Calculated properties

## am-InGaZnO4, Ga atom (bonded to 4 O; 3.03 Å from the defect) at interstitial H (charge -1; as H on metal; nearest metals In at 1.8 Å, In at 2.0 Å, Ga at 3.0 Å, Ga at 3.0 Å and In at 3.1 Å)
r2SCAN meta-GGA results
remark: such values missed their lab check; a learned potential made the glass; usually not the lowest form at this charge; includes a lasting rearrangement of the glass
⁷¹Ga quadrupolar coupling constant C_Q: 16.2 MHz
electric-field-gradient (EFG) asymmetry η: 0.69

## am-Ga2O3, Ga atom (with a share of the trapped electrons; neighbours O at 1.87, 1.87 and 1.97 Å; nearest metal Ga at 2.45 Å; 1.27 Å from the defect) at an O vacancy (charge 0; the missing O was bonded to 3 Ga; nearest metals Ga at 1.3 Å, Ga at 1.7 Å, Ga at 3.0 Å, Ga at 3.2 Å and Ga at 3.3 Å)
r2SCAN meta-GGA results
remark: such values missed their lab check; a learned potential made the glass; includes a lasting rearrangement of the glass
⁷¹Ga quadrupolar coupling constant C_Q: 20.9 MHz
electric-field-gradient (EFG) asymmetry η: 0.58